Computed values

compound; space group; case; theory; remark; result
gas-phase protolysis Ir(EtCp)(cod) + HCl → Ir(cod)Cl + EtCpH; -; EtCpH: 1-ethylcyclopentadiene, cod: 1,5-cyclooctadiene; PBE0-D3(BJ)//ωB97X-D3(BJ); the same calculation in ωB97M-V missed its lab check on transition metals' reaction enthalpies; enthalpy change of the reaction at 298 K 105.0 kJ mol⁻¹
a-InGaZnO4 (cooling rate 270 K/ps); -; "O atom (bonded to 1 In and 3 Zn; 2.69 Å from the defect) at an O vacancy holding two H (charge +2; as one H on metal and a hydroxyl; the missing O was bonded to 1 In, 1 Ga and 2 Zn; nearest metals Ga at 1.8 Å, In at 2.1 Å, Zn at 2.4 Å, Zn at 2.5 Å and In at 3.5 Å)"; HSE06 on r2SCAN geometries; "such values missed their lab check; a learned potential made the glass"; ¹⁷O quadrupolar coupling constant C_Q 1.50 MHz
bixbyite diindium trioxide; Ia-3; substitutional P on the O site, q = +5, off-site relaxation to a geometry resembling P_i + neighboring vacancy, w/o free-carrier scattering; HSE06 (partly with r2SCAN force constants) + T-matrix and Boltzmann transport; "the same calculation in r2SCAN missed its lab check on dopants that give free carriers; the defect's scattering is probably a little low; may not be converged in the phonon mesh; rough, as an atom is too loosely held to be harmonic"; "lattice heat conductivity for 1 × 10¹⁷ defects per cubic centimetre at 300 K 12.7 W/mK; lattice thermal conductivity κ_L (300 K, 1e18 defects/cm³) 12.3 W/mK; 300 K lattice thermal conductivity at a defect density of 1E19 cm-3 10.1 W/mK; lattice thermal conductivity at 300 K for a defect concentration of 1 × 10²⁰ cm⁻³ 5.70 W/mK"
gaseous NFCl2⁺; -; doublet, cation of: dichlorofluoroamine; ωB97X-D3(BJ); -; "d(N–F) 1.316 Å; nitrogen–chlorine distance (centre to ligand) 1.626 Å; chlorine–nitrogen–chlorine angle 125 deg; θ(Cl–N–F) 116 deg"
amorphous Ga-Zn-O with Ga:Zn = 2:1; -; "Ga atom (bonded to 5 O; 2.89 Å from the defect) at interstitial H (charge -1; as H on metal; nearest metals Ga at 1.6 Å, Ga at 2.1 Å, Ga at 2.9 Å, Zn at 3.1 Å and Zn at 3.2 Å)"; r2SCAN meta-GGA; "not checked against measurements; a learned potential made the glass; usually not the lowest form at this charge; includes a lasting rearrangement of the glass; without the cell's charged background, about 0.2 eV higher per unit of positive charge; with the core hole its sign may differ"; "Ga 1s XPS binding energy shift (initial-state approximation) referenced to the mean of all Ga sites in the defect-free film -0.11 eV; Ga 1s BE shift (initial state only, same atom, defective minus pristine) 0.09 eV"
a stack of Al2O3/SiO2 on Si(001); -; interface 3, the second interface of SiO2 with Al2O3; HSE06 hybrid DFT; "one small model of the interface; this method missed its lab check"; "valence band maximum of amorphous SiO2 relative to that of amorphous Al2O3 -0.48 eV; conduction band offset (CBO) of amorphous Al2O3 relative to amorphous SiO2, positive if the Al2O3 CBM is higher -1.56 eV"
diarsenic triselenide; C2/m; substitutional W on the As site, Wyckoff position 4i, 6-fold coordinated by Se, average bond length 2.68 Å; HSE06 hybrid DFT; "a further charge may be stable; this method missed its lab check"; upper limit of the stable charge-state range 3 e
elemental ruthenium; Fm-3m; interstitial hydrogen at an intrinsic stacking fault on the (111) plane, vs. its ground-state site in the bulk crystal; PBEsol on rescaled r2SCAN geometries (VASP); not checked against measurements; "site energy at 2.2 Å from the fault center with 6 Ru neighbors 0.148 eV; site energy at 4.3 Å from the fault center with 6 Ru neighbors 0.017 eV"
HfO2:La,Gd (P21/c monoclinic), La on 6.25% and Gd on 6.25% of cation sites, compensating vacancies on 3.12% of O sites; -; stress-free, Hf28La2Gd2O62 SQS supercell, one configuration; r2SCAN+rVV10; -; "La effective coordination number 6.4; mean bond length around La 2.397 Å; Hf effective coordination number 6.5; mean bond length around Hf 2.122 Å; Gd effective coordination number 6.4; mean bond length around Gd 2.297 Å"
a-In–Ga–Zn–O with cation ratio In:Ga:Zn = 3:1:2; -; Zn atom (bonded to 4 O at 1.94 to 2.06 Å), defect-free, melt-quenched sample 6; LAK on r2SCAN geometries; "such values missed their lab check; a learned potential made the glass"; QCC C_Q for Zn-67 13.7 MHz
the reaction cyclo[C(CH)CHCHCHCH]* → cyclo[C(C)CHCHCHCH]* + H* on Rh(111); -; -; harmonic transition-state theory on RPBE//rev-vdW-DF2; -; "base-10 logarithm of the forward reaction rate constant in s⁻¹ at 200 °C 7.5; base-10 logarithm of the forward reaction rate constant in s⁻¹ at 300 °C 8.5; base-10 logarithm of the forward reaction rate constant in s⁻¹ at 400 °C 9.2; log₁₀(k_−1/s⁻¹), reverse step, per site with θ = 1 for each reacting adsorbate, T = 300 °C 8.1"
Zr–O bond cleavage in ZrF3-OZr(OH)3 (a cluster model of ZrO2) by HF in aqueous solution; -; 3 added explicit waters, c(etchant) = 1 mol/L, via initial addition of the new group to the metal; PBE0-D3(BJ)/SMD//B3LYP-D4; "this method missed its lab check; another path, with a much lower barrier, may be taken instead; the metal has fewer neighbors than in many solids, so may react far more easily than its film; the metal may hold too few waters; ωB97M-V's barriers on metals are below measured ones; forms with a further bridge, which can be much lower, were left out"; "Δ‡G at 25 °C (greatest increase from the reactants or any preceding local minimum) 50.0 kJ mol⁻¹; common logarithm of the transition-state theory (TST) rate per bond per second in 1 molar etchant at 25 °C 4.0"
gas-phase reaction GeCl3(iPr-amd) → GeCl3 + iPr-amd; -; iPr-amd: N,N'-diisopropylacetamidinato; ωB97M-V//PBE0-D3(BJ); not checked against measurements; "bond dissociation enthalpy at 298 K 319.6 kJ mol⁻¹; ΔG (298 K, 1 bar) 256 kJ mol⁻¹; ΔG (500 K, 1 bar) 211 kJ mol⁻¹; ΔG (700 K, 1 bar) 167 kJ mol⁻¹"
the Σ3 (441)/(225)[1-10] asymmetric tilt grain boundary in bcc W; -; -; DFT (PBEsol); not checked against measurements; W_sep 5.54 J/m^2
otherwise H-covered Si(001)-2×1; -; reaction I* + H* → HI(g) (recombinative desorption) at neighbouring atoms of two dimers in one row (Ge-I and Ge-H), 2.36 nm² cell; r2SCAN+rVV10; not checked against measurements; E_rxn to fully separated products 2.71 eV
hafnon (hafnium(IV) silicate); -; Si monovacancy, charge-state-specific ground-state geometry; HSE06 hybrid DFT; "the same atoms are lower as another defect; the supercell may bias an open shell's anisotropy; not checked against measurements"; "formation energy sensitivity to equibiaxial tensile strain in the (001) plane for the defect with charge 0, ∂E_form/∂ε -109 meV/%; strain derivative of the defect formation energy for uniaxial stress along [100] (tensile strain positive), charge state 0, minimum over defect orientations -62 meV/%; strain derivative of the defect formation energy for uniaxial stress along [100] (tensile strain positive), charge state 0, maximum over defect orientations -42 meV/%"